Calculated properties

formula, system, theory, "Bader charge on the adsorbate (net, positive for electron loss) [e]", vacuum level shift upon adsorption [eV]
SnEt4 adsorbed on α-cristobalite SiO2(101) with 4.9 single silanols per nm², "coverage 0.61 per nm², intact", r²SCAN+rVV10, 0.03, -0.20